Relaxed structures from a DFT study of an Al vacancy near the interface of Si3N4 on the polar faces of Al0.25Ga0.75N

They can include metastable forms and reference structures, such as a clean host or a free molecule. Learned potentials proposed many of the starting structures, and made any amorphous part.

A periodic cell (Al19Ga55H21N146Si50, charge +2, net moment 1 μB), relaxed in HSE06:
291
Lattice="11.4786 0 0 -0.4415 11.4701 0 -0.3003 -0.2072 23.7841" pbc="T T T"
H 7.259 10.298 0.045
N 10.187 1.221 0.473
N 0.035 6.652 0.53
N 9.169 4.43 0.678
N 6.983 2.007 0.848
N 3.825 2.741 0.832
N 0.746 3.546 0.833
N 6.08 5.061 0.772
N 2.12 8.923 0.844
N 10.55 9.701 0.813
N 4.298 11.097 0.783
N 8.291 7.404 0.938
N 1.627 0.442 0.965
N 3.108 5.833 0.996
N 5.233 8.075 0.952
N 7.452 10.433 1.028
Ga 8.75 2.522 1.226
Al 0.392 1.707 1.342
Ga 10.137 7.877 1.323
Al 9.241 10.989 1.302
Ga 6.528 0.294 1.403
Ga 3.352 0.924 1.398
Ga 5.673 3.232 1.387
Ga 2.567 4.12 1.446
Ga 10.949 4.899 1.383
Ga 7.83 5.595 1.432
Ga 1.777 7.072 1.367
Al 0.824 10.208 1.402
Al 4.765 6.304 1.476
Ga 3.881 9.353 1.507
Ga 6.973 8.646 1.584
N 8.791 2.542 3.247
N 9.216 10.96 3.23
N 0.346 1.783 3.264
N 10.959 4.868 3.301
N 10.096 7.861 3.293
N 0.839 10.105 3.302
N 6.516 0.233 3.405
N 3.474 0.997 3.386
N 5.652 3.369 3.36
N 2.566 4.085 3.404
N 7.819 5.572 3.367
N 4.822 6.401 3.434
N 1.723 7.132 3.35
N 6.921 8.637 3.512
N 3.873 9.378 3.465
Ga 1.657 0.459 3.873
Ga 10.091 1.265 3.921
Ga 6.999 2.065 3.885
Ga 0.793 3.545 3.946
Ga 9.203 4.313 3.933
Al 3.025 5.866 3.905
Ga 10.542 9.664 3.921
Ga 4.316 11.188 3.933
Ga 3.896 2.805 3.964
Al 6.085 5.102 3.979
Ga -0.031 6.628 3.988
Ga 8.335 7.355 3.966
Al 2.088 8.872 4.034
Ga 7.463 10.457 3.952
Al 5.172 8.159 4.065
N 1.969 8.797 5.84
N 1.688 0.462 5.866
N 10.097 1.243 5.883
N 7.006 2.008 5.876
N 3.901 2.795 5.914
N 0.775 3.545 5.911
N 9.249 4.313 5.892
N 6.104 5.084 5.87
N 2.999 5.864 5.853
N -0.049 6.526 5.944
N 8.352 7.358 5.911
N 10.502 9.669 5.876
N 7.431 10.471 5.915
N 5.164 8.225 6.072
Al 6.72 0.302 6.534
Ga 3.364 1.071 6.528
Ga 0.378 1.748 6.542
Ga 8.792 2.532 6.503
Ga 5.675 3.284 6.523
Ga 2.547 4.084 6.514
Al 10.979 4.794 6.512
Ga 7.884 5.562 6.502
Al 1.703 7.125 6.46
Ga 10.154 7.878 6.516
Ga 7.118 8.669 6.542
Ga 0.853 10.113 6.499
Ga 9.246 10.941 6.537
Ga 4.739 6.283 6.566
N 4.543 9.297 6.721
N 4.4 9.266 7.973
N 6.567 0.211 8.389
N 8.772 2.488 8.444
N 11.003 4.759 8.413
N 7.846 5.534 8.438
N 1.754 7.069 8.381
N 3.438 0.97 8.465
N 0.432 1.685 8.513
N 5.648 3.256 8.476
N 2.62 3.99 8.475
N 4.846 6.242 8.497
N 10.151 7.899 8.47
N 7.045 8.6 8.457
N 0.845 10.184 8.505
N 9.219 10.919 8.488
Ga 9.215 4.288 9.038
Ga -0.045 6.546 9.027
Ga 8.388 7.315 9.034
Al 5.382 7.942 9.021
Ga 4.351 11.157 8.971
Ga 10.103 1.233 9.116
Ga 7.005 2.004 9.097
Al 3.916 2.754 9.093
Ga 0.855 3.493 9.137
Al 6.141 4.98 9.07
Ga 3.033 5.781 9.119
Ga 7.461 10.395 9.103
Al 1.716 0.435 9.155
Ga 1.853 8.756 9.198
Ga 10.53 9.692 9.203
N -0.002 6.619 10.946
N 8.361 7.356 10.929
N 5.223 8.061 10.868
N 4.282 10.985 10.894
N 7.045 1.955 11.05
N 3.915 2.731 10.982
N 9.207 4.294 10.953
N 6.144 4.968 10.953
N 2.977 5.813 11.048
N 7.442 10.395 11.043
N 1.692 0.424 11.058
N 10.077 1.279 11.051
N 0.831 3.474 11.126
N 2.181 8.78 11.065
N 10.564 9.739 11.21
Ga 10.977 4.84 11.546
Ga 6.469 0.144 11.579
Al 0.364 1.686 11.647
Al 8.797 2.562 11.586
Ga 5.675 3.198 11.647
Ga 7.875 5.596 11.601
Ga 4.796 6.236 11.566
Ga 10.113 7.879 11.62
Ga 7.004 8.576 11.566
Al 3.944 9.229 11.579
Ga 3.479 0.927 11.662
Al 1.677 7.021 11.706
Ga 2.612 4.021 11.797
Ga 9.138 11.02 11.786
Ga 0.937 10.118 11.903
H 3.676 1.018 13.23
H 0.264 1.453 13.219
N 6.092 0.018 13.404
N 8.947 2.934 13.383
N 6.978 8.261 13.438
N 10.802 5.186 13.46
N 8.082 5.755 13.503
N 5.017 6.092 13.452
N 9.992 7.801 13.499
N 4.057 8.677 13.521
N 1.389 7.151 13.55
N 5.573 3.121 13.726
N 2.952 4.27 13.658
N 9.031 -0.016 13.798
N 1.571 9.828 13.803
H 6.543 3.377 13.941
H -0.016 4.521 13.895
Si 9.156 4.553 13.943
H 4.264 9.61 13.914
Si 8.395 7.4 14.017
Si 5.49 7.603 14.044
Si -0.218 6.829 14.13
Si 4.55 4.643 14.224
H 0.46 2.635 14.322
Si 2.384 8.341 14.316
H 9.325 10.966 14.365
Si 5.63 1.344 14.469
Si 6.958 11.175 14.475
Si 8.854 1.715 14.569
N 0.557 3.386 15.011
N 7.275 1.37 15.137
Si 2.176 3.903 15.134
Si 0.901 10.604 15.11
N 1.537 0.804 15.377
N 10.678 10.653 15.523
N 9.204 4.303 15.605
N 3.378 2.745 15.704
N 5.686 7.658 15.747
N 8.459 7.853 15.713
N 4.668 0.478 15.761
N 10.11 1.832 15.761
N 6.586 10.176 15.779
N 4.702 4.839 15.947
N -0.391 6.785 15.87
Si 10.621 3.454 16.037
N 2.813 8.053 15.993
Si -0.087 0.806 16.138
Si 3.031 1.186 16.146
H 9.032 5.089 16.216
N 1.944 5.258 16.25
Si 7.032 8.591 16.297
Si 4.372 7.936 16.745
N 1.282 10.014 16.737
Si 4.534 3.35 16.848
Si 9.801 7.581 16.754
Si 5.273 10.87 16.778
H 6.421 2.066 16.941
Si 0.489 5.751 17.014
Si 3.437 5.401 17.058
Si -0.368 10.197 17.147
Si 2.51 9.168 17.449
N 4.24 9.583 17.371
N 11.07 4.217 17.473
N 5.687 2.366 17.585
H 6.807 6.058 17.705
N 2.597 1.363 17.79
N 10.293 8.917 17.786
N -0.141 0.314 17.856
N 9.398 6.433 17.947
N 4.049 6.713 17.949
N 6.837 0.126 18.032
N 7.073 8.777 18.008
N 3.494 4.013 18.06
H 2.043 0.624 18.195
N 0.6 6.756 18.44
H 8.736 2.154 18.542
Si 7.927 6.001 18.659
Si 7.363 10.369 18.735
Si 2.672 2.739 18.8
Si 10.061 3.899 18.913
Si 5.901 1.288 19.017
N 9.653 2.217 18.972
N 8.355 4.439 19.211
Si 10.565 6.524 19.232
N 2.109 8.858 19.183
Si 10.363 0.691 19.271
N 8.973 10.681 19.35
Si 10.104 9.307 19.486
Si 6.495 8.134 19.573
Si 4.268 6.292 19.674
N 4.98 -0.054 19.822
N 1.3 3.042 19.827
Si 1.6 7.277 19.786
N 10.932 4.99 19.937
N 3.812 2.306 19.987
N 5.419 4.919 20.034
N 2.56 5.873 20.125
N 7.492 6.872 20.108
N 4.887 7.939 20.122
N 6.395 2.495 20.234
N 9.889 7.787 20.172
N 6.636 9.762 20.177
Si 7.1 4.068 20.3
N 2.137 0.331 20.363
N -0.03 9.902 20.433
Si 1.714 10.075 20.423
Si 1.128 4.672 20.466
Si 4.892 3.381 20.616
Si 3.768 0.744 20.66
Si 4.781 9.748 20.657
Si 1.126 1.612 20.905
N 10.986 0.948 20.997
H -0.388 10.711 20.953
Si 8.685 7.388 21.324
H 0.147 8.238 21.344
N 0.692 7.378 21.397
N 3.136 9.9 21.525
Si 7.259 10.1 21.774
N 8.37 0.287 22.017
N 7.336 4.341 22.042
N 0.774 4.845 22.184
N 9.539 6.045 22.217
N 8.194 8.752 22.193
H 7.553 0.856 22.257
N 4.06 0.954 22.343
N 4.504 3.661 22.274
N 5.529 10.158 22.268
Si 9.805 1.271 22.36
N 1.66 2.31 22.398
N 10.099 3.05 22.383
H 5.451 6.171 22.398
Si -0.172 6.254 22.483
Si 8.95 4.424 22.683
Si 5.751 4.78 22.789
Si 4.046 10.838 22.802
Si 3.413 2.433 22.887
Si 0.361 3.366 22.888
H 1.907 8.704 23.609
H 10.188 9.467 23.575
H 7.927 7.386 23.714
H 4.969 7.924 23.716

A periodic cell (Al19Ga55H21N146Si50, charge +2, net moment 1 μB), relaxed in HSE06:
291
Lattice="11.4786 0 0 -0.4415 11.4701 0 -0.3003 -0.2072 23.7841" pbc="T T T"
H 7.26 10.298 0.045
N 10.188 1.222 0.473
N 0.036 6.652 0.529
N 9.17 4.43 0.678
N 6.983 2.008 0.847
N 3.825 2.741 0.831
N 0.746 3.546 0.832
N 6.081 5.062 0.772
N 2.12 8.924 0.844
N 10.55 9.702 0.813
N 4.299 11.097 0.783
N 8.292 7.404 0.938
N 1.627 0.442 0.965
N 3.109 5.834 0.996
N 5.234 8.075 0.952
N 7.453 10.433 1.028
Ga 8.751 2.523 1.226
Al 0.393 1.707 1.342
Ga 10.137 7.878 1.323
Al 9.242 10.99 1.302
Ga 6.529 0.294 1.403
Ga 3.353 0.924 1.398
Ga 5.674 3.232 1.386
Ga 2.568 4.12 1.446
Ga 10.949 4.899 1.383
Ga 7.831 5.596 1.432
Ga 1.778 7.072 1.366
Al 0.824 10.208 1.402
Al 4.766 6.305 1.476
Ga 3.881 9.354 1.507
Ga 6.974 8.647 1.584
N 8.791 2.542 3.247
N 9.216 10.96 3.23
N 0.347 1.783 3.264
N 10.959 4.869 3.301
N 10.096 7.861 3.293
N 0.84 10.105 3.302
N 6.517 0.234 3.404
N 3.475 0.998 3.385
N 5.652 3.369 3.36
N 2.567 4.085 3.403
N 7.82 5.572 3.367
N 4.822 6.402 3.434
N 1.723 7.132 3.35
N 6.922 8.637 3.512
N 3.873 9.378 3.465
Ga 1.658 0.459 3.872
Ga 10.092 1.265 3.92
Ga 7 2.066 3.885
Ga 0.794 3.545 3.946
Ga 9.204 4.313 3.933
Al 3.026 5.866 3.905
Ga 10.542 9.664 3.921
Ga 4.317 11.188 3.933
Ga 3.897 2.805 3.964
Al 6.085 5.103 3.979
Ga -0.03 6.628 3.988
Ga 8.336 7.356 3.966
Al 2.088 8.873 4.034
Ga 7.464 10.457 3.952
Al 5.173 8.159 4.065
N 1.969 8.797 5.84
N 1.689 0.463 5.865
N 10.098 1.244 5.883
N 7.007 2.008 5.876
N 3.902 2.795 5.914
N 0.776 3.546 5.911
N 9.249 4.313 5.892
N 6.105 5.084 5.87
N 2.999 5.864 5.852
N -0.049 6.526 5.944
N 8.353 7.358 5.911
N 10.502 9.67 5.876
N 7.432 10.472 5.915
N 5.165 8.225 6.071
Al 6.72 0.302 6.534
Ga 3.364 1.071 6.528
Ga 0.379 1.749 6.542
Ga 8.793 2.533 6.503
Ga 5.676 3.285 6.522
Ga 2.547 4.085 6.513
Al 10.979 4.795 6.512
Ga 7.885 5.562 6.502
Al 1.703 7.126 6.46
Ga 10.155 7.878 6.516
Ga 7.119 8.67 6.542
Ga 0.853 10.114 6.499
Ga 9.246 10.941 6.537
Ga 4.739 6.283 6.566
N 4.544 9.297 6.721
N 4.401 9.266 7.973
N 6.568 0.212 8.389
N 8.772 2.489 8.444
N 11.004 4.759 8.413
N 7.847 5.534 8.437
N 1.755 7.069 8.38
N 3.439 0.971 8.465
N 0.432 1.685 8.512
N 5.648 3.256 8.476
N 2.62 3.99 8.474
N 4.847 6.242 8.497
N 10.152 7.899 8.47
N 7.045 8.6 8.457
N 0.845 10.184 8.505
N 9.22 10.919 8.487
Ga 9.216 4.289 9.038
Ga -0.044 6.546 9.027
Ga 8.389 7.316 9.033
Al 5.382 7.942 9.021
Ga 4.352 11.157 8.971
Ga 10.104 1.233 9.116
Ga 7.006 2.004 9.097
Al 3.916 2.754 9.093
Ga 0.855 3.494 9.137
Al 6.142 4.981 9.07
Ga 3.033 5.781 9.119
Ga 7.461 10.396 9.103
Al 1.716 0.435 9.155
Ga 1.854 8.757 9.198
Ga 10.53 9.692 9.203
N -0.002 6.619 10.946
N 8.362 7.357 10.929
N 5.224 8.061 10.868
N 4.283 10.985 10.894
N 7.046 1.956 11.049
N 3.915 2.731 10.982
N 9.208 4.294 10.953
N 6.144 4.968 10.953
N 2.978 5.813 11.047
N 7.442 10.395 11.043
N 1.693 0.425 11.057
N 10.077 1.279 11.05
N 0.831 3.474 11.126
N 2.182 8.78 11.065
N 10.564 9.739 11.21
Ga 10.978 4.84 11.546
Ga 6.47 0.144 11.579
Al 0.364 1.686 11.647
Al 8.798 2.562 11.586
Ga 5.675 3.198 11.647
Ga 7.875 5.596 11.601
Ga 4.797 6.236 11.566
Ga 10.114 7.879 11.62
Ga 7.005 8.576 11.566
Al 3.945 9.229 11.579
Ga 3.479 0.928 11.662
Al 1.678 7.021 11.706
Ga 2.613 4.021 11.797
Ga 9.139 11.02 11.786
Ga 0.938 10.118 11.903
H 3.676 1.019 13.23
H 0.264 1.454 13.218
N 6.092 0.019 13.404
N 8.947 2.935 13.383
N 6.978 8.261 13.438
N 10.803 5.187 13.46
N 8.083 5.756 13.503
N 5.017 6.092 13.452
N 9.992 7.802 13.499
N 4.058 8.677 13.521
N 1.389 7.151 13.55
N 5.573 3.121 13.726
N 2.952 4.271 13.658
N 9.031 -0.016 13.797
N 1.572 9.828 13.803
H 6.543 3.377 13.941
H -0.016 4.521 13.896
Si 9.157 4.553 13.943
H 4.264 9.61 13.914
Si 8.396 7.4 14.016
Si 5.49 7.603 14.043
Si -0.217 6.829 14.13
Si 4.551 4.643 14.224
H 0.461 2.634 14.322
Si 2.384 8.341 14.316
H 9.326 10.966 14.365
Si 5.63 1.344 14.469
Si 6.959 11.175 14.475
Si 8.855 1.715 14.569
N 0.558 3.386 15.011
N 7.275 1.37 15.137
Si 2.176 3.904 15.133
Si 0.901 10.604 15.109
N 1.538 0.804 15.377
N 10.678 10.653 15.523
N 9.205 4.304 15.605
N 3.378 2.745 15.704
N 5.687 7.658 15.747
N 8.46 7.853 15.713
N 4.669 0.478 15.761
N 10.111 1.832 15.761
N 6.587 10.176 15.779
N 4.702 4.839 15.947
N -0.391 6.785 15.87
Si 10.622 3.454 16.037
N 2.814 8.053 15.993
Si -0.087 0.806 16.138
Si 3.031 1.186 16.146
H 9.033 5.09 16.216
N 1.945 5.258 16.25
Si 7.033 8.591 16.297
Si 4.373 7.936 16.745
N 1.282 10.014 16.737
Si 4.535 3.35 16.848
Si 9.802 7.582 16.754
Si 5.274 10.871 16.778
H 6.421 2.066 16.941
Si 0.49 5.75 17.014
Si 3.437 5.401 17.058
Si -0.367 10.197 17.146
Si 2.511 9.169 17.449
N 4.241 9.583 17.371
N 11.071 4.217 17.473
N 5.688 2.366 17.585
H 6.807 6.058 17.705
N 2.597 1.364 17.789
N 10.293 8.918 17.786
N -0.14 0.313 17.856
N 9.399 6.433 17.946
N 4.049 6.713 17.949
N 6.838 0.127 18.032
N 7.074 8.777 18.008
N 3.495 4.014 18.06
H 2.036 0.629 18.193
N 0.601 6.756 18.439
H 8.738 2.154 18.54
Si 7.928 6.001 18.659
Si 7.364 10.37 18.735
Si 2.673 2.739 18.8
Si 10.062 3.899 18.913
Si 5.902 1.288 19.017
N 9.654 2.217 18.972
N 8.356 4.439 19.211
Si 10.566 6.524 19.232
N 2.109 8.858 19.183
Si 10.364 0.691 19.27
N 8.974 10.682 19.349
Si 10.104 9.307 19.486
Si 6.496 8.134 19.573
Si 4.269 6.292 19.674
N 4.981 -0.054 19.822
N 1.301 3.042 19.827
Si 1.601 7.278 19.785
N 10.932 4.99 19.937
N 3.813 2.307 19.987
N 5.42 4.92 20.034
N 2.561 5.873 20.125
N 7.493 6.873 20.107
N 4.888 7.939 20.122
N 6.396 2.495 20.233
N 9.89 7.787 20.172
N 6.637 9.763 20.177
Si 7.101 4.068 20.3
N 2.137 0.332 20.363
N -0.029 9.902 20.433
Si 1.714 10.075 20.422
Si 1.128 4.672 20.466
Si 4.893 3.381 20.616
Si 3.769 0.744 20.66
Si 4.782 9.748 20.657
Si 1.126 1.612 20.905
N 10.986 0.948 20.997
H -0.388 10.711 20.952
Si 8.686 7.388 21.323
H 0.148 8.238 21.344
N 0.693 7.378 21.396
N 3.137 9.901 21.524
Si 7.26 10.1 21.774
N 8.371 0.287 22.017
N 7.337 4.342 22.042
N 0.775 4.845 22.183
N 9.54 6.045 22.216
N 8.195 8.752 22.193
H 7.554 0.856 22.258
N 4.06 0.954 22.343
N 4.505 3.661 22.274
N 5.529 10.157 22.268
Si 9.806 1.271 22.36
N 1.66 2.31 22.398
N 10.1 3.05 22.383
H 5.451 6.171 22.398
Si -0.172 6.255 22.482
Si 8.951 4.424 22.683
Si 5.752 4.78 22.788
Si 4.046 10.839 22.802
Si 3.414 2.434 22.887
Si 0.361 3.367 22.888
H 1.907 8.705 23.609
H 10.189 9.468 23.575
H 7.927 7.386 23.714
H 4.97 7.924 23.716

A periodic cell (Al19Ga55H21N146Si50, charge +1), relaxed in HSE06:
291
Lattice="11.4786 0 0 -0.4415 11.4701 0 -0.3003 -0.2072 23.7841" pbc="T T T"
H 7.22 10.333 0.055
N 10.188 1.226 0.473
N 0.039 6.662 0.529
N 9.169 4.437 0.678
N 6.979 2.008 0.84
N 3.826 2.747 0.833
N 0.747 3.551 0.832
N 6.079 5.072 0.772
N 10.55 9.711 0.821
N 4.298 11.105 0.786
N 8.289 7.416 0.942
N 2.134 8.941 0.875
N 1.634 0.449 0.953
N 3.109 5.843 0.983
N 5.221 8.098 0.979
N 7.442 10.446 1.035
Ga 8.742 2.526 1.236
Al 0.399 1.707 1.347
Ga 10.137 7.887 1.332
Al 9.233 10.994 1.31
Ga 3.359 0.926 1.434
Ga 5.675 3.236 1.395
Ga 2.573 4.13 1.449
Ga 10.951 4.904 1.386
Ga 7.83 5.606 1.436
Ga 1.787 7.087 1.376
Al 0.827 10.222 1.415
Ga 6.508 0.305 1.454
Al 4.761 6.321 1.485
Ga 6.967 8.66 1.598
Ga 3.886 9.396 1.583
N 8.793 2.549 3.248
N 9.208 10.965 3.234
N 0.348 1.787 3.264
N 10.959 4.876 3.302
N 10.095 7.867 3.298
N 0.837 10.115 3.311
N 6.499 0.246 3.419
N 3.481 1.008 3.381
N 5.654 3.38 3.358
N 2.565 4.099 3.401
N 7.82 5.58 3.368
N 4.818 6.411 3.438
N 1.727 7.142 3.357
N 6.916 8.643 3.523
N 3.877 9.421 3.525
Ga 1.675 0.471 3.889
Ga 10.094 1.269 3.925
Ga 6.998 2.068 3.898
Ga 0.796 3.548 3.947
Ga 9.203 4.318 3.937
Al 3.025 5.872 3.919
Ga 10.54 9.676 3.927
Ga 3.893 2.809 3.97
Al 6.083 5.109 3.98
Ga -0.028 6.636 3.992
Ga 8.331 7.366 3.974
Al 2.097 8.889 4.048
Ga 7.443 10.474 3.962
Al 5.16 8.174 4.086
Ga 4.311 11.249 4.19
N 1.725 0.465 5.872
N 10.109 1.244 5.885
N 7.013 2.014 5.881
N 3.901 2.798 5.915
N 0.775 3.545 5.909
N 9.249 4.311 5.895
N 6.11 5.086 5.87
N 2.995 5.858 5.86
N -0.055 6.524 5.947
N 8.348 7.363 5.918
N 1.948 8.79 5.851
N 10.488 9.679 5.88
N 7.393 10.481 5.924
N 5.156 8.193 6.096
Ga 3.542 0.944 6.428
Al 6.576 0.292 6.476
Ga 0.414 1.734 6.532
Ga 8.787 2.52 6.499
Ga 5.672 3.282 6.509
Ga 2.557 4.057 6.507
Al 10.979 4.788 6.51
Ga 7.886 5.562 6.501
Al 1.698 7.115 6.463
Ga 10.152 7.884 6.514
Ga 7.102 8.675 6.543
Ga 0.849 10.131 6.492
Ga 9.213 10.949 6.529
Ga 4.739 6.264 6.57
N 4.478 9.235 6.741
N 4.367 9.216 8.004
N 6.551 0.197 8.372
N 3.451 0.955 8.437
N 8.773 2.483 8.445
N 11.004 4.757 8.414
N 7.848 5.53 8.439
N 1.757 7.061 8.383
N 0.435 1.681 8.509
N 5.651 3.249 8.472
N 2.62 3.982 8.474
N 4.849 6.226 8.504
N 10.154 7.896 8.47
N 7.046 8.593 8.463
N 0.845 10.181 8.502
N 9.215 10.915 8.485
Ga 9.216 4.281 9.031
Ga -0.041 6.545 9.021
Ga 8.39 7.314 9.028
Al 5.386 7.928 9.024
Ga 4.341 11.146 8.967
Al 1.737 0.438 9.123
Ga 10.108 1.229 9.102
Ga 7.001 1.982 9.073
Al 3.914 2.728 9.061
Ga 0.857 3.487 9.126
Al 6.144 4.966 9.065
Ga 3.035 5.768 9.113
Ga 7.449 10.4 9.082
Ga 1.879 8.761 9.173
Ga 10.534 9.692 9.189
N -0.001 6.614 10.944
N 8.364 7.351 10.928
N 5.228 8.049 10.873
N 4.284 10.974 10.898
N 1.699 0.421 11.042
N 10.081 1.275 11.044
N 7.047 1.946 11.039
N 3.915 2.723 10.966
N 9.209 4.289 10.951
N 6.147 4.96 10.952
N 2.979 5.807 11.046
N 7.442 10.39 11.034
N 0.832 3.469 11.121
N 2.186 8.775 11.054
N 10.566 9.735 11.204
Ga 10.98 4.834 11.536
Ga 6.47 0.137 11.57
Ga 3.483 0.921 11.648
Al 0.37 1.679 11.63
Al 8.797 2.555 11.574
Ga 5.675 3.187 11.626
Ga 7.878 5.591 11.593
Ga 4.799 6.228 11.561
Ga 10.116 7.877 11.612
Ga 7.008 8.573 11.558
Al 3.947 9.221 11.571
Al 1.68 7.019 11.695
Ga 2.616 4.012 11.782
Ga 9.14 11.015 11.765
Ga 0.943 10.116 11.881
H 3.685 1.023 13.22
H 0.273 1.452 13.206
N 6.094 0.013 13.4
N 8.947 2.93 13.376
N 6.98 8.259 13.436
N 10.804 5.183 13.455
N 8.084 5.752 13.5
N 5.019 6.086 13.45
N 1.391 7.148 13.545
N 9.993 7.799 13.495
N 4.059 8.671 13.519
N 5.572 3.115 13.72
N 2.953 4.264 13.651
N 9.029 -0.017 13.793
N 1.573 9.825 13.798
H 6.543 3.37 13.929
H -0.014 4.519 13.888
Si 9.158 4.548 13.934
H 4.266 9.606 13.907
Si 8.397 7.396 14.011
Si 5.492 7.599 14.038
Si -0.216 6.826 14.122
Si 4.552 4.636 14.216
H 0.462 2.632 14.314
Si 2.385 8.339 14.309
H 9.325 10.963 14.356
Si 5.628 1.34 14.458
Si 6.959 11.173 14.47
Si 8.854 1.71 14.561
N 0.559 3.38 15.007
N 7.274 1.368 15.132
Si 2.178 3.9 15.126
Si 0.902 10.6 15.103
N 1.538 0.8 15.374
N 10.679 10.649 15.521
N 9.207 4.3 15.598
N 3.377 2.742 15.701
N 5.688 7.656 15.744
N 8.46 7.851 15.711
N 4.669 0.475 15.758
N 10.11 1.829 15.755
N 6.588 10.176 15.778
N 4.702 4.834 15.942
N -0.39 6.782 15.866
Si 10.623 3.45 16.03
N 2.814 8.05 15.99
Si -0.087 0.803 16.133
Si 3.031 1.182 16.142
H 9.036 5.089 16.206
N 1.945 5.255 16.245
Si 7.034 8.589 16.294
Si 9.803 7.58 16.75
Si 4.373 7.934 16.74
N 1.284 10.011 16.734
Si 4.534 3.347 16.843
Si 5.275 10.87 16.776
H 6.42 2.062 16.936
Si 0.491 5.748 17.009
Si 3.438 5.398 17.052
Si -0.366 10.196 17.144
Si 2.511 9.166 17.445
N 4.241 9.581 17.366
N 11.07 4.214 17.467
N 5.687 2.363 17.581
H 6.811 6.057 17.7
N 2.597 1.362 17.786
N 10.294 8.916 17.783
N -0.14 0.312 17.853
N 9.401 6.431 17.943
N 4.05 6.71 17.944
N 6.837 0.126 18.032
N 7.074 8.777 18.006
N 3.494 4.011 18.055
H 2.04 0.625 18.192
N 0.602 6.754 18.434
H 8.732 2.152 18.552
Si 7.93 6 18.657
Si 7.363 10.369 18.736
Si 2.676 2.736 18.799
Si 10.062 3.898 18.908
Si 5.898 1.289 19.017
N 9.655 2.216 18.967
N 8.357 4.438 19.208
Si 10.568 6.523 19.229
N 2.109 8.857 19.18
Si 10.366 0.691 19.271
N 8.975 10.681 19.347
Si 10.104 9.306 19.484
Si 6.497 8.134 19.573
Si 4.27 6.29 19.671
N 4.98 -0.056 19.82
N 1.305 3.041 19.825
Si 1.601 7.276 19.783
N 10.935 4.988 19.93
N 3.823 2.301 19.978
N 5.42 4.917 20.027
N 2.561 5.872 20.12
N 7.495 6.871 20.104
N 4.888 7.937 20.118
N 6.399 2.496 20.23
N 9.891 7.785 20.167
N 6.639 9.761 20.178
Si 7.102 4.069 20.301
N 2.138 0.332 20.361
N -0.028 9.902 20.428
Si 1.717 10.075 20.423
Si 1.129 4.671 20.467
Si 4.895 3.38 20.617
Si 3.771 0.741 20.662
Si 4.782 9.75 20.661
Si 1.126 1.612 20.908
H -0.387 10.711 20.949
N 10.986 0.948 20.997
Si 8.689 7.385 21.323
H 0.15 8.237 21.34
N 0.694 7.376 21.39
N 3.138 9.903 21.523
Si 7.26 10.098 21.78
N 8.372 0.284 22.022
N 7.337 4.346 22.041
N 0.773 4.846 22.181
N 9.543 6.044 22.212
N 8.196 8.748 22.188
H 7.561 0.839 22.311
N 4.063 0.955 22.34
N 4.505 3.662 22.271
N 5.528 10.157 22.267
Si 9.806 1.27 22.372
N 1.662 2.313 22.395
N 10.1 3.051 22.381
H 5.447 6.17 22.391
Si -0.169 6.257 22.489
Si 8.951 4.425 22.687
Si 5.749 4.782 22.794
Si 4.047 10.841 22.815
Si 3.416 2.431 22.896
Si 0.363 3.368 22.892
H 1.946 8.733 23.643
H 10.194 9.479 23.583
H 7.924 7.402 23.72
H 4.939 7.966 23.745
